DFT results

Within DFT (PBEsol), a neutral Os vacancy in PbOsO3 (space group I41/amd) (40-atom cell) is found to have a DOS within ~0.4 eV of EF of 0.583 states/eV per atom.
Within DFT (PBEsol), a neutral N interstitial in Hf6O (space group P-31m) (28-atom cell) is found to have a DOS within ~0.4 eV of EF of 0.628 states/eV per atom.
Within DFT-LDA, a substitutional Al impurity at the In site (AlIn) in InBi intermetallic (space group P4/nmm) (1 in every 16 substituted) is found to have a DOS within ~0.4 eV of EF of 0.357 states/eV per atom.
Within HSE06 hybrid DFT, a neutral vacant Sr site (VSr) (site 2 of 2) in Sr8Sb5Te (space group I-4) (28 atoms/cell) is found to have a DOS within ~0.4 eV of EF of 0.532 states/eV per atom.
CuRh2Sn2 intermetallic (space group Pmma) was studied in HSE06 hybrid DFT, where its DOS within ~0.4 eV of EF equals 0.367 states/eV per atom.
A neutral As vacancy (site 2 of 2) in La8As5P (space group I-4) (28-atom cell) was studied in r2SCAN meta-GGA, where its DOS within ~0.4 eV of EF equals 0.890 states/eV per atom.
Within DFT-LDA, ZrTi2Ni9 intermetallic (space group R-3m) is found to have a DOS within ~0.4 eV of EF of 0.337 states/eV per atom.
Ba4Pd3Cu intermetallic (space group Pmm2) was studied in HSE06 hybrid DFT, where its DOS within ~0.4 eV of EF equals 0.405 states/eV per atom.
A substitutional vanadium impurity at the Ta site in zirconium titanium tantalum nitride (ZrTi2TaN4) (space group P2/m) (1 in every 4 substituted) was studied in r²SCAN+D3(BJ), where its DOS within ~0.4 eV of EF equals 0.390 states/eV per atom, its spin polarization P close to the Fermi level equals 0.74 % and its largest local spin magnetic moment μ_spin equals 1.735 Bohr magnetons.
A neutral Al vacancy (site 1 of 5) in Ag5Al7 (space group Pm) (24-atom cell) was studied in r2SCAN meta-GGA, where its DOS within ~0.4 eV of EF equals 0.297 states/eV per atom.
Mo3Si4 (space group I4/mmm) was studied in DFT (PBEsol), where its DOS within ~0.4 eV of EF equals 0.259 states/eV per atom.
Within DFT (PBEsol), calcium iridium silicide (Ca3Ir2Si4) (space group C2/m) is found to have a DOS within ~0.4 eV of EF of 0.418 states/eV per atom.
A substitutional Cl impurity at the S site (ClS) in CoAsS (space group Pmn2_1) (1 in every 8 substituted) was studied in HISS, where its DOS within ~0.4 eV of EF equals 0.311 states/eV per atom.
hafnium sulfide (Hf2S3) (space group R-3) was studied in HSE06 hybrid DFT, where its DOS within ~0.4 eV of EF equals 0.292 states/eV per atom.
Al2In3N4As (space group Cm) was studied in BLYP, where its DOS within ~0.4 eV of EF equals 0.065 states/eV per atom.
Within HSE06 hybrid DFT, Mo3W3Ir4Ni2 intermetallic (space group Imm2) is found to have a DOS within ~0.4 eV of EF of 0.605 states/eV per atom.